{"compound": "an isolated pair of neutral Ti and Ba atoms", "system": "lowest electronic state found, head-on collision, by centre-of-mass energy", "method": "scalar-relativistic LDA", "remark": "not checked against measurements", "closest-approach distance at 1 eV [Å]": 1.975, "closest-approach distance at 3 eV [Å]": 1.859, "closest-approach distance at 10 eV [Å]": 1.654, "closest-approach distance at 30 eV [Å]": 1.414, "closest-approach distance at 100 eV [Å]": 1.124, "closest-approach distance at 300 eV [Å]": 0.864}
{"compound": "isolated K⁰–Pb⁰ atom pair", "system": "head-on impact, CM-frame energies, lowest electronic state obtained", "method": "scalar-relativistic MP2", "remark": "not checked against measurements; lacks spin-orbit coupling, which matters here", "closest-approach distance at 1 eV [Å]": 2.348, "closest-approach distance at 3 eV [Å]": 2.153, "closest-approach distance at 10 eV [Å]": 1.822, "closest-approach distance at 30 eV [Å]": 1.503, "closest-approach distance at 100 eV [Å]": 1.167}
{"compound": "isolated Ar⁰–Rb⁰ atom pair", "system": "head-on impact, CM-frame energies, lowest electronic state obtained", "method": "scalar-relativistic Hartree-Fock", "remark": "not checked against measurements", "closest-approach distance at 1 eV [Å]": 2.590, "closest-approach distance at 3 eV [Å]": 2.241, "closest-approach distance at 10 eV [Å]": 1.862, "closest-approach distance at 30 eV [Å]": 1.500, "closest-approach distance at 100 eV [Å]": 1.103, "closest-approach distance at 300 eV [Å]": 0.809}
{"compound": "isolated N⁰–Nb⁰ atom pair", "system": "head-on impact, CM-frame energies, lowest electronic state obtained", "method": "scalar-relativistic Hartree-Fock", "remark": "not checked against measurements", "closest-approach distance at 1 eV [Å]": 1.390, "closest-approach distance at 3 eV [Å]": 1.322, "closest-approach distance at 10 eV [Å]": 1.192, "closest-approach distance at 30 eV [Å]": 1.030, "closest-approach distance at 100 eV [Å]": 0.826, "closest-approach distance at 300 eV [Å]": 0.630}